First-principles data

Formula & Symmetry & System & Functional & Formation energy [eV atom⁻¹] \\
\hline
cubic VNi2Be & Fm-3m & spin-unpolarized & r2SCAN meta-GGA & -0.2 \\
KAuO2 & Immm & - & r²SCAN+rVV10 & -0.9 \\